DFT results

Crystal, Symmetry, Case, Functional, Remark, Lattice thermal conductivity at 300 K (with only the defect's force-constant change) [W/(m K)]
BN, F-43m, "S on N's site, charge +1, no free-carrier scattering, 1e20 defects/cm³", PBEsol (partly with r2SCAN force constants) + T-matrix and Boltzmann transport, the same calculation in r2SCAN missed its lab check on dopants that give free carriers; the defect's scattering is probably a little low, 730